Computed values

hexagonal TiZnAl (P6_3/mmc) by r²SCAN => lattice constant a 4.251 Å, lattice constant c 5.867 Å, density 5.072 g/cm³, mean distance to the nearest neighbour 2.589 Å, shortest distance from Zn to its first shell of neighbours 2.454 Å, longest distance from Zn to its first shell of neighbours 2.454 Å
tetragonal LiYO2 (P4/nmm) by PBEsol => shear modulus (Hill average) 27.55 GPa, Young's modulus (Hill average) 76.79 GPa, elastic constant C11 233.2 GPa, elastic constant C12 60.16 GPa, elastic constant C13 64.15 GPa
tetragonal MgZrRuRh (P4/nmm) by r²SCAN => density of states within about 0.4 eV of the Fermi level 0.407 states/eV per atom
monoclinic Sc5HfN5 (C2/m) by mBEEF => density of states within about 0.4 eV of the Fermi level 0.284 states/eV per atom
triclinic CsB3S5 (P1) by r²SCAN => volume 24 Å³ per atom
tetragonal Ba2OsP2 (I4/mmm) by MACE-MPA-0 (machine-learned potential) => bulk modulus 37 GPa
hexagonal Au2In (P6_3/mmc) by r²SCAN => volume 19 Å³ per atom
orthorhombic Fe3PtNi4 (Pmmm) by PBEsol => lattice constant a 2.554 Å, lattice constant b 5.037 Å, lattice constant c 7.106 Å, density 10.85 g/cm³, mean distance to the nearest neighbour 2.486 Å, shortest distance from Ni to its first shell of neighbours 2.472 Å
orthorhombic TaWMo4CuIr (Pmm2), biaxial ε∥ = +3%, (010) plane by r²SCAN => longest distance from Cu to its first shell of neighbours 2.893 Å, strain normal to the (010) plane -1.706 %
trigonal Cu6Hf2TaAs6 (P-31m), biaxial ε∥ = -1.5%, (11-20) plane by r²SCAN => strain normal to the (11-20) plane 1.569 %
triclinic InC4Se2F2 (P-1) by rev-vdW-DF2 => density 4.027 g/cm³, mean distance to the nearest neighbour 1.645 Å, lattice constant a 4.701 Å, lattice constant b 6.825 Å, lattice constant c 9.925 Å, mean distance from the Se site to its first shell of neighbours 1.927 Å
trigonal GaAlNBi (P3m1) by PET-MAD-S 1.6 (machine-learned potential) => shear modulus (Hill average) 27.88 GPa, Young's modulus (Hill average) 73.20 GPa, elastic constant C11 157.3 GPa, elastic constant C12 71.25 GPa, elastic constant C13 11.98 GPa, elastic constant C33 110.2 GPa